At the LDA level, a neutral vacant potassium site in KTiS2 (R3m) (28-atom cell, from the pure elements) (remark: doubtful: it includes the strain energy of another functional's geometry) shows a defect formation enthalpy ΔH_f of 1.1 eV.
At the PBEsol level, Rh2Si(100) (Pnma) (10.7 Å film) shows a workfunction of 4.6 eV.
According to rev-vdW-DF2, neutral antisite selenium on the sulfur sublattice (site 3 of 3) in Hf5S3Se5Te2 (P3m1) (45-atom cell, from the pure elements) (remark: doubtful: it includes the strain energy of another functional's geometry) has a defect formation enthalpy ΔH_f of 0.5 eV.
According to r²SCAN+D3(BJ), Pb substituting for Sn in SnSe5 (C2/m) (1 in 6) has a lattice parameter a of 12.54 Å, a unit cell dimension b of 3.820 Å, a lattice constant c of 6.459 Å, a mean distance between the dopant and its 6 nearest neighbours of 2.806 Å and a per-atom volume change ΔV/V_0 of 0.220 %.
According to r²SCAN+D3(BJ), a sheet of H4Al2Si2O9 (P1) (1 layer) has a thickness between the outermost atoms of 5.258 Å, a lattice parameter a of 5.114 Å and a unit cell dimension b of 8.856 Å.
At the r²SCAN+rVV10 level, a neutral O interstitial in In5Ga3P8 (Cm) (32-atom cell, from the pure elements) (remark: doubtful: it includes the strain energy of another functional's geometry) shows a defect formation enthalpy ΔH_f of -1.8 eV.
At the r²SCAN+rVV10 level, In8MgSe7 (P3m1) (far pair) shows a lattice parameter a of 7.994 Å, a lattice constant c of 16.46 Å and a d_min(Mg–Mg) of 4.623 Å.
At the rSCAN level, a substitutional silicon impurity at the boron site in CsB3H3 (Fm-3m) (1 in 24) (remark: doubtful: it includes the strain energy of another functional's geometry) shows an energy of substitution of 3.8 eV.